Simulation summary

Compound, Symmetry, System, Theory, Electron work function [eV]
(001) Zr6N2O surface, No. 58, 19.5 Å film, HSE06, 2.90